First-principles data

Compound	Space group	System	Functional	Remark	Result
ZrN	Fm-3m	under uniaxial strain perpendicular to (110), in-plane lattice parameters fixed	PBEsol	past the first instability in r2SCAN	true tensile stress (at 36% tensile strain) 49.4 GPa
TiSi<sub>2</sub>	P6<sub>2</sub>22	C40 structure, uniaxial tension along [0001], all other stress components relaxed	PBEsol	-	true tensile stress (at 1% tensile strain) 3.92 GPa; true tensile stress (at 2.5% tensile strain) 9.37 GPa; true tensile stress (at 5% tensile strain) 17.2 GPa; true tensile stress (at 7.5% tensile strain) 23.5 GPa; true tensile stress (at 10% tensile strain) 28.4 GPa
Co	P6<sub>3</sub>/mmc	under uniaxial strain perpendicular to (0001), in-plane lattice parameters fixed	PBEsol	past the first instability in PBEsol	true tensile stress (at 12% tensile strain) 34.3 GPa; true tensile stress (at 15% tensile strain) 37.8 GPa; true tensile stress (at 18% tensile strain) 40.1 GPa; true tensile stress (at 21% tensile strain) 41.3 GPa; true tensile stress (at 24% tensile strain) 41.6 GPa; true tensile stress (at 27% tensile strain) 41.2 GPa
GaSb	F-43m	in tension along [210], other stresses relaxed	PBEsol	-	true tensile stress (at 15% tensile strain) 7.97 GPa; true tensile stress (at 17.5% tensile strain) 8.30 GPa; true tensile stress (at 18.9% tensile strain) 8.42 GPa; true tensile stress (at 20% tensile strain) 8.33 GPa; true tensile stress (at 21.2% tensile strain) 8.14 GPa; true tensile stress (at 22.5% tensile strain) 7.31 GPa
NbAl<sub>3</sub>	I4/mmm	D0₂₂, strain along the (110) normal only, in-plane cell frozen	RPBE	-	true tensile stress (at 18% tensile strain) 23.9 GPa; true tensile stress (at 21% tensile strain) 24.4 GPa; true tensile stress (at 24% tensile strain) 24.3 GPa; true tensile stress (at 27% tensile strain) 23.7 GPa
InP	F-43m	ordered alloy formed by replacing 1 out of every 8 In atoms with Mn, F-43m In<sub>7</sub>MnP<sub>8</sub> cell, zero net charge, [111] tensile loading, transverse and shear stresses relaxed	RPBE	-	true tensile stress (at 15% tensile strain) 9.63 GPa; true tensile stress (at 16.3% tensile strain) 9.69 GPa; true tensile stress (at 17.5% tensile strain) 9.66 GPa; true tensile stress (at 18.8% tensile strain) 9.28 GPa; true tensile stress (at 20% tensile strain) 8.14 GPa
WC	P-6m2	structure type WC, tensile axis ∥ [0001], other σ<sub>ij</sub> = 0	PBEsol	-	true tensile stress (at 1% tensile strain) 8.95 GPa; true tensile stress (at 2.5% tensile strain) 21.5 GPa; true tensile stress (at 5% tensile strain) 40.2 GPa; true tensile stress (at 7.5% tensile strain) 56.2 GPa; true tensile stress (at 10% tensile strain) 69.9 GPa; true tensile stress (at 12.5% tensile strain) 81.7 GPa
SrF<sub>2</sub>	Fm-3m	cubic fluorite phase, [110] tensile loading, zero lateral and shear stresses	RPBE	past the first instability in r2SCAN	true tensile stress (at 15% tensile strain) 6.34 GPa; true tensile stress (at 17.5% tensile strain) 6.71 GPa; true tensile stress (at 20% tensile strain) 6.94 GPa; true tensile stress (at 22.5% tensile strain) 7.03 GPa; true tensile stress (at 25% tensile strain) 7.00 GPa; true tensile stress (at 27.5% tensile strain) 6.92 GPa
Ni3Si	Pm-3m	L12 structure, in tension along [100], other stresses relaxed	r2SCAN	run without spin, though a magnetic state lies lower at the highest stress; past the first instability in r2SCAN	true tensile stress (at 35% tensile strain) 42.6 GPa
ZrO2	P21/c	baddeleyite structure, axes a < b < c, β = 99°, in tension along [100], other stresses relaxed	r2SCAN	-	true tensile stress (at 1% tensile strain) 2.21 GPa; true tensile stress (at 2.5% tensile strain) 5.74 GPa; true tensile stress (at 5% tensile strain) 11.7 GPa; true tensile stress (at 7.5% tensile strain) 17.3 GPa; true tensile stress (at 8.8% tensile strain) 19.9 GPa; true tensile stress (at 10% tensile strain) 22.4 GPa
Fe	Im-3m	under [110] uniaxial tensile stress	PBEsol	functionals differ widely for this metal; past the first instability in PBEsol	true tensile stress (at 30% tensile strain) 38.0 GPa; true tensile stress (at 32.5% tensile strain) 38.3 GPa; true tensile stress (at 35% tensile strain) 38.2 GPa; true tensile stress (at 37.5% tensile strain) 37.7 GPa; true tensile stress (at 40% tensile strain) 37.0 GPa
Cu	Fm-3m	under [211] uniaxial tensile stress	RPBE	past the first instability in r2SCAN	true tensile stress (at 10% tensile strain) 9.51 GPa; true tensile stress (at 12.5% tensile strain) 10.6 GPa; true tensile stress (at 15% tensile strain) 11.3 GPa; true tensile stress (at 17.5% tensile strain) 11.7 GPa; true tensile stress (at 20% tensile strain) 11.8 GPa; true tensile stress (at 22.5% tensile strain) 11.6 GPa
AlAs	F-43m	under [211] uniaxial tensile stress	PBEsol	-	true tensile stress (at 1% tensile strain) 1.06 GPa; true tensile stress (at 2.5% tensile strain) 2.63 GPa; true tensile stress (at 5% tensile strain) 5.17 GPa; true tensile stress (at 7.5% tensile strain) 7.57 GPa; true tensile stress (at 10% tensile strain) 9.77 GPa; true tensile stress (at 12.5% tensile strain) 11.7 GPa
HfC	Fm-3m	under [110] uniaxial tensile stress	r2SCAN	-	true tensile stress (at 1% tensile strain) 4.53 GPa; true tensile stress (at 2.5% tensile strain) 11.0 GPa; true tensile stress (at 5% tensile strain) 20.8 GPa; true tensile stress (at 7.5% tensile strain) 29.3 GPa; true tensile stress (at 10% tensile strain) 36.7 GPa; true tensile stress (at 12.5% tensile strain) 43.0 GPa
CoAl	Pm-3m	under [211] uniaxial tensile stress	RPBE	-	true tensile stress (at 15% tensile strain) 20.1 GPa; true tensile stress (at 17.5% tensile strain) 20.4 GPa; true tensile stress (at 20% tensile strain) 20.7 GPa; true tensile stress (at 22.5% tensile strain) 20.8 GPa; true tensile stress (at 23.8% tensile strain) 20.6 GPa; true tensile stress (at 25% tensile strain) 20.0 GPa
TaAl<sub>3</sub>	I4/mmm	D0₂₂, [101] uniaxial-stress tension (transverse and shear stresses zero)	RPBE	-	true tensile stress (at 15% tensile strain) 17.4 GPa; true tensile stress (at 17.5% tensile strain) 17.0 GPa
GeTe	R3m	polar rhombohedral structure, in tension along [2-1-13], other stresses relaxed	r2SCAN	-	true tensile stress (at 1% tensile strain) 0.27 GPa; true tensile stress (at 2.5% tensile strain) 0.61 GPa; true tensile stress (at 5% tensile strain) 0.98 GPa; true tensile stress (at 7.5% tensile strain) 1.22 GPa; true tensile stress (at 8.8% tensile strain) 1.28 GPa; true tensile stress (at 9.4% tensile strain) 1.30 GPa
BeSe	F-43m	under [100] uniaxial tensile stress	PBEsol	past the first instability in r2SCAN	true tensile stress (at 30% tensile strain) 28.8 GPa; true tensile stress (at 32.5% tensile strain) 30.4 GPa; true tensile stress (at 35% tensile strain) 31.7 GPa; true tensile stress (at 37.5% tensile strain) 32.8 GPa; true tensile stress (at 40% tensile strain) 33.8 GPa; true tensile stress (at 42.5% tensile strain) 34.5 GPa
P	Cmce	black phosphorus structure, a < c < b, uniaxial tension along [010], other stresses relaxed	r²SCAN+rVV10	-	true tensile stress (at 1% tensile strain) 0.46 GPa; true tensile stress (at 2.5% tensile strain) 0.99 GPa; true tensile stress (at 5% tensile strain) 1.61 GPa
HfSi2	Cmcm	C49 structure, axes c < a < b, in tension along [001], other stresses relaxed	RPBE	past the first instability in r2SCAN	true tensile stress (at 25% tensile strain) 3.03 GPa
PdSi	Pnma	MnP-type structure, axes b < a < c, in tension along [100], other stresses relaxed	RPBE	past the first instability in r2SCAN	true tensile stress (at 15% tensile strain) 11.4 GPa; true tensile stress (at 17.5% tensile strain) 12.5 GPa; true tensile stress (at 20% tensile strain) 12.8 GPa; true tensile stress (at 20.6% tensile strain) 12.8 GPa; true tensile stress (at 21.2% tensile strain) 11.4 GPa; true tensile stress (at 22.5% tensile strain) 8.81 GPa
Ge	Fd-3m	ordered alloy with Bi on 1 of 16 Ge sites, neutral Ge15Bi cell of symmetry F-43m, in tension along [111], other stresses relaxed	r2SCAN	the structure may change to another form before the highest stress	true tensile stress (at 12.5% tensile strain) 9.64 GPa; true tensile stress (at 15% tensile strain) 11.0 GPa; true tensile stress (at 17.5% tensile strain) 11.2 GPa; true tensile stress (at 18.8% tensile strain) 11.2 GPa; true tensile stress (at 20% tensile strain) 10.2 GPa
TiN	Fm-3m	ordered alloy formed by replacing 1 out of every 8 Ti atoms with Co, neutral Ti7CoN8 cell of symmetry Fm-3m, in tension along [100], other stresses relaxed	PBEsol	-	true tensile stress (at 12.5% tensile strain) 30.7 GPa; true tensile stress (at 13.1% tensile strain) 30.5 GPa; true tensile stress (at 13.8% tensile strain) 26.0 GPa; true tensile stress (at 15% tensile strain) 27.1 GPa
Si<sub>3</sub>N<sub>4</sub>	P31c	α-Si<sub>3</sub>N<sub>4</sub>-type, uniaxial tension along [10-10], other stresses relaxed	r2SCAN	-	true tensile stress (at 1% tensile strain) 3.68 GPa; true tensile stress (at 2.5% tensile strain) 9.33 GPa; true tensile stress (at 5% tensile strain) 18.7 GPa; true tensile stress (at 7.5% tensile strain) 27.9 GPa; true tensile stress (at 10% tensile strain) 36.6 GPa; true tensile stress (at 12.5% tensile strain) 44.5 GPa
CuPd	Pm-3m	under [100] uniaxial tensile stress	r2SCAN	past the first instability in r2SCAN	true tensile stress (at 7.5% tensile strain) 1.71 GPa; true tensile stress (at 8.8% tensile strain) 1.68 GPa; true tensile stress (at 10% tensile strain) 1.43 GPa
RuSi	Pm-3m	in tension along [211], other stresses relaxed	RPBE	-	true tensile stress (at 1% tensile strain) 2.06 GPa; true tensile stress (at 2.5% tensile strain) 5.12 GPa; true tensile stress (at 5% tensile strain) 9.65 GPa
CdSe	F-43m	under [110] uniaxial tensile stress	PBEsol	-	true tensile stress (at 15% tensile strain) 5.01 GPa; true tensile stress (at 17.5% tensile strain) 5.23 GPa; true tensile stress (at 20% tensile strain) 5.24 GPa; true tensile stress (at 21.2% tensile strain) 5.19 GPa; true tensile stress (at 22.5% tensile strain) 4.82 GPa
W	Im-3m	ordered alloy formed by replacing 1 out of every 16 W atoms with Ti, uncharged W<sub>15</sub>Ti ordered cell, symmetry Pm-3m, pulled along [100] under uniaxial stress	r2SCAN	-	true tensile stress (at 1% tensile strain) 4.23 GPa; true tensile stress (at 2.5% tensile strain) 10.1 GPa; true tensile stress (at 5% tensile strain) 18.2 GPa; true tensile stress (at 7.5% tensile strain) 24.2 GPa; true tensile stress (at 10% tensile strain) 28.4 GPa; true tensile stress (at 12.5% tensile strain) 31.5 GPa